Crystal, Symmetry, Case, Functional, Remark, Result
AuRbO2, "Cmcm, #63", +1.6% equibiaxial strain in (001), PBEsol, -, "energy relative to the unstrained structure 1.729 meV/atom; average in-plane normal stress (+ tensile, − compressive) 0.859 GPa"
fluorite HfH2, -, -, PW91, -, ⟨v_F⟩ 2.801 10⁵ m/s
Zr2LaNaO6, "Amm2, #38", -, r2SCAN, doubtful: it includes the strain energy of another functional's geometry, formation energy per atom -3.48 eV per atom
Pb2Si3C4Ge, "R3m, #160", at the lattice parameters of Sn2Si3C4Ge, r2SCAN, -, DOS near E_F (about ±0.2 eV) 0.185 states/eV per atom